DFT results

## ordered CuTe₀.₅S₀.₅(111) in P4̄m2
DFT-r2SCAN results
E_vac − E_F: 5.34 eV

## Ge₇Si₂₅ in P1
DFT-r2SCAN results
formation energy from the elements: 0.01 eV/atom

## monoclinic fergusonite NbLuO₄
DFT-r2SCAN results
calculated density: 7.75 g/cm3
energy above the convex hull of competing phases: -105 meV atom⁻¹
E_coh: 7.11 eV/atom

## Ru₆LuP₄ in P6̄m2
DFT-r2SCAN results
theoretical E_g: 0.00 eV

## Ru₃La₄ in C2/m
DFT-r2SCAN results
net magnetization: 0.00 μB/atom

## MgTi2O4 in R3m
DFT-r2SCAN results
net magnetization: 0.00 μB/atom

## NbCrO₄ in C2/m
Boltzmann equation in r2SCAN+U results
coherence fraction κ_C/κ_L at 300 K (r2SCAN+U, BTE): 1.46 %
mean phonon Γ/ω at 300 K (r2SCAN+U BTE): 0.93 %

## Sc₅SbSe₅(101) in C2/m
DFT-r2SCAN results
surface formation energy: 0.49 J/m2

## Zr₄MgN₅ in I4/m, wavelength: 633, thickness: 10
r2SCAN, from the optical spectrum results
free-carrier plasma frequency ω_p: 5.86 eV

## Al₄SrO₇ in C2/c
DFT-r2SCAN results
calculated density: 3.25 g/cm3
energy above the convex hull of competing phases: 13 meV atom⁻¹
E_coh: 6.32 eV/atom
measured: Al4SrO7 (β, orthorhombic, Cmme): density = 4.84 g/cm³ (single crystal, X-ray density, phase prepared at high pressure)

## SnLa₂O₅(210) in Pnma
DFT-r2SCAN results
VBM depth below vacuum: 6.02 eV

## Nb₆SrO₁₆ in Cm
G0W0 from r2SCAN (with r2SCAN's spin-orbit coupling added) results
theoretical lowest direct G₀W₀ quasiparticle gap including SOC: 4.66 eV
lowest direct bandgap relative to the fundamental bandgap (one-shot GW with spin-orbit interaction): 0.63 eV

## Mn2Al in I4/mmm
DFT-r2SCAN results
formation energy from the elements: -0.19 eV/atom

## PdSr₄O₆ in R3̄c
DFT-HSE06 results
theoretical E_g^dir: 3.32 eV

## PdAu3 in I4/mmm
r2SCAN, from the Fermi surface results
average plasma frequency ω_p: 7.13 eV

## Ba₃AsP₂(101̄0) in P6̄2m
r2SCAN+rVV10 results
surface formation energy: 0.81 J/m2